| Compound | Symmetry | Case | Functional | Remark | Result |
|---|---|---|---|---|---|
| MgO | Fm-3m | Nb on Mg's site, net spin 0 μB at charge +3 and 1 μB at charge +2 | HISS | - | configuration coordinate displacement ΔQ for the +3/+2 transition 1.12 amu^½ Å; maximum atomic displacement between charge states +3 and +2 0.11 Å |
| sphalerite ZnSe | - | pair made of a lithium substitutional on zinc and a missing zinc atom, defect charge of -1 | r2SCAN | - | average net Bader charge of 2 zinc atoms at a distance of 4.4 Å from the defect centre 0.79 e; average net Bader charge of 2 zinc atoms at a distance of 5.1 Å from the defect centre 0.79 e; average net Bader charge of 2 zinc atoms at a distance of 5.2 Å from the defect centre 0.78 e; Bader atomic charge at a single Zn site (distance to defect centre: 6.3 Å) 0.77 e |
| α-quartz SiO2 | P3221 | vacancy of O next to a vacancy of O, net spin 0 μB at charge 0 and 1 μB at charge -1, in a metastable form at charge 0 | HISS | such values missed their lab check | vertical absorption energy for exciting an electron from the defect at charge -1 to the conduction band 2.65 eV; vertical PL energy, valence band hole captured by the defect at q = -1 6.32 eV |
| slab model of the cubic ZrO2 (111) surface (Fm-3m, free-standing, 5 cation layers) | - | 1 HF adsorbed on each surface per 45 Å² cell | one-shot HSE06 on r2SCAN+rVV10 orbitals and geometries | not checked against measurements | ΔE_bulk of the parent phase relative to the m-phase (P21/c) 174.4 meV per cation |
| pseudomorphic Mg on clean cubic TaN(100) | - | - | RPBE | the same calculation in r2SCAN+rVV10 missed its lab check on wetting; depends on the slab's thickness, as the crystal is unstable; includes a change of the substrate itself; a soft, vacancy-free slab, unlike the real crystal | formation energy per atom of monolayer 1 relative to the unstrained bulk metal (negative = wetting) -0.25 eV; energy change per atom on transferring metal from its unstrained bulk to monolayer 2 0.22 eV; surface energy change Δγ at 1 ML, with the film metal referenced to its bulk -0.42 J m-2; per-atom atomization energy of the first adsorbed monolayer, to free atoms and the bare substrate 1.59 eV |
| TaC | #225 | isolated [100] wire in vacuum, 0.44 nm in diameter,, 6 atoms/cell, cell formula Ta3C3, 300 K, I ∥ wire axis | r2SCAN | not checked against measurements; very sensitive to the Fermi level; another spin state competes | ballistic Landauer conductance 1.16 G₀; ballistic conductance normalised to cross-sectional area 0.601 ×10¹⁵ S/m²; ballistic G/A as a fraction of the bulk value 0.639; σ/σ_bulk in the constant relaxation time approximation with τ = τ_bulk 0.544 |
| wurtzite GaN | - | pair made of a beryllium substitutional on gallium and a beryllium substitutional on gallium, charge -1, spin 1/2, about Cs symmetry, nucleus: Ga with 4 N at 1.93 to 1.96 Å, 1.94 Å from the atom with the most spin, mean of 2 alike | PBEsol on HSE06 geometries | the isotropic part lacks core polarization | gallium-69 contact hyperfine constant -92.2 MHz; ⁶⁹Ga anisotropic hyperfine parameter b (A∥ = a + 2b) 1.66 MHz |
| ZnTe (F-43m) with As on 3.12% of the Te sites (5.6×10²⁰ cm⁻³) | - | periodic array of neutral dopants, at the undoped r2SCAN+rVV10 lattice, no spin-orbit coupling | r2SCAN | the same calculation in HSE06 missed its lab check | increase in the optical gap ΔEg,opt 0.227 eV; optical effective mass of holes m*_opt 0.530 m₀; ħω_p 1.20 eV |
| Mg-substituted Si3Ge (P-4m2, 2.08% of Si atoms replaced, dopant density 7.5×10²⁰ cm⁻³) | - | ordered alloy host, neutral periodic dopants, site surrounded by 2 Si and 2 Ge, undoped r2SCAN lattice kept, Wyckoff site symmetry mm2 | r2SCAN | not checked against measurements | strain along the c axis if the cell were allowed to relax 0.463 %; relative change in lattice parameter perpendicular to c at zero stress 0.167 %; linear lattice dilation per unit dopant density 3.52 Å3; calculated bandgap variation arising from impurity-induced lattice strain alone 0.003 eV |
| non-crystalline Ga-Zn oxide of metal composition Ga:Zn = 1:5 | - | Zn atom (bonded to 4 O; 3.81 Å from the defect) at an O vacancy with one H 2.1 Å away (charge -1; as H on metal; the missing O was bonded to 1 Ga and 2 Zn; the metals nearest to the vacant site are Ga at 1.4 Å, Zn at 1.7 Å, Zn at 1.7 Å, Zn at 2.9 Å and Ga at 3.2 Å) | HSE06 on r2SCAN geometries | such values missed their lab check; a learned potential made the glass; metals trap two of the electrons, and in HSE06 such forms are almost never as stable as charge +1 | ⁶⁷Zn quadrupolar coupling constant C_Q 21.6 MHz |
| gaseous HfOI | - | name: iodooxohafnium | binary-encounter-Bethe (BEB) theory on G0W0 levels//ωB97X-D3(BJ) | not checked against measurements | electron-impact total ionization cross section (TICS) at 50 eV 12.0 Å²; electron-impact total ionization cross section (TICS) at 70 eV 12.1 Å²; electron-impact total ionization cross section (TICS) at 100 eV 11.4 Å²; electron-impact total ionization cross section (TICS) at 200 eV 8.68 Å²; electron-impact total ionization cross section (TICS) at 500 eV 4.97 Å²; electron-impact total ionization cross section (TICS) at 1000 eV 2.99 Å² |
| hydrogen-terminated germanium (110) with one Ge-H bond per top-layer atom | - | etch step (*Ge)GeH3 → *GeH + GeH2(g) (GeH2 leaving; once the site has reacted with 2 H2), supercell cross-section 1.36 nm² | RPBE//r2SCAN+rVV10 | r2SCAN+rVV10 missed its lab check on desorption; may include the relief of strain in an etched pit | rxn energy (to sep. products) 0.58 eV |
| CHCHCCHC(a) → CHCHCCH(a) + C(a) on the rhodium (100) surface | - | - | optB88-vdW//rev-vdW-DF2 | the same calculation in rev-vdW-DF2 missed its lab check | forward activation barrier from the adsorbed reactant 1.14 eV |
| WF6/SrO-terminated tetragonal SrTiO3(001) (clean) | - | adsorbed as the whole molecule, 0.83 per square nanometre | HSE06-D3//r2SCAN+rVV10 | not checked against measurements; the real surface's reconstruction is left out | binding energy to the surface (negative if bound) -4.67 eV |
| unbroken Si-O bond near the HfSiO4-on-Si(001) interface | - | 0.1 Å into the Si from interface 1, the upper (001) face of Si against HfSiO4, total charge 0, reaction: among the atoms of Si-O + H2O, a step that breaks O-H and forms Si-O and O-H | r2SCAN | one path at one site in one model; a more direct path may be much lower; not checked against measurements | energy barrier from the initial state to the transition state 1.74 eV; activation energy for the reverse reaction, Ea,r 0.51 eV |
| clean (110) surface of molybdenum | - | band of the C-H stretch of CH bonded to two C and two Mo (the lower in wavenumber of 2 such; one mode per cell) at the reacting site after the step aniline → NHPh* + H* (aniline dissociates at a bond to H), supercell cross-section 1.1 nm² | PBEsol | such values missed their lab check in r2SCAN+rVV10; the product may have lower forms | harmonic wavenumber 2763 1/cm |